First-principles data

crystal & symmetry & case & theory & remark & result & measured \\
\hline
SrKCO$_3$F (11$\bar{2}$0) & No. 187 & 7.8 Å film & r²SCAN+D3(BJ)-ATM & - & surface energy 0.59 J/m² & - \\
Ge$_4$Si$_3$C (11$\bar{2}$0) & No. 156 & 7.5 Å film & DFT (LDA) & doubtful: it includes the strain energy of another functional's geometry & surface energy 0.79 J/m² & - \\
magnesium metasilicate & No. 12 & - & LAK & doubtful: it includes the strain energy of another functional's geometry & formation energy -3.07 eV per atom & MgSiO3 (phase not stated): formation enthalpy = -369.89 kcal/mol (298.15 K) \\
MgCd$_2$Zn$_3$O$_6$ (magnesium cadmium zinc oxide) & No. 156 & - & HSEsol & - & calculated widest gap near the Fermi level 1.375 eV; calculated gap between filled and empty levels 1.375 eV & - \\
δ′-niobium(III) nitride & No. 194 & - & DFT-PBE & - & density of states within about 0.2 eV of the Fermi level 0.198 states/eV per atom; mean Fermi velocity 4.763 10⁵ m/s & - \\
KAgTe (potassium silver telluride) & No. 129 & (100) surface plane, 7.1 Å film & r²SCAN+D4 & - & electron affinity 2.28 eV & - \\
Hf$_2$TiSe$_6$ (hafnium titanium selenide) & No. 12 & freestanding sheet, 2 layers & PBE+D3(BJ) & - & work function 5.29 eV & - \\
SrCl2 & Pnnm & (100) surface, 6.6 Å film & r²SCAN+D3(BJ)-ATM & - & calculated smallest direct gap 5.833 eV & bulk SrCl2 (Fm-3m): band gap = 7.5 eV \\
ZrSn$_2$S$_6$ (zirconium tin sulfide) & No. 12 & - & DFT (LDA) & doubtful: the gap is so narrow that the bands may be inverted & mean electron effective mass 0.64 electron masses & - \\
alpha-Ga2O3 & R-3c & (0001) surface, 4.5 Å film & DFT (r2SCAN) & - & ionization potential 6.31 eV & - \\
hafnium(IV) selenide (001) & No. 14 & 13.2 Å film & DFT (r2SCAN) & - & ionization potential 5.63 eV & - \\
IrPt$_2$Ni$_5$Si$_8$ (iridium platinum nickel silicide) & No. 6 & neutral Pt on the Ni site (site 2 of 5), 32-atom cell & DFT-PBEsol & - & mean outward shift of the defect site's first shell of neighbours 0.068 Å; largest shift of a host atom 0.169 Å & - \\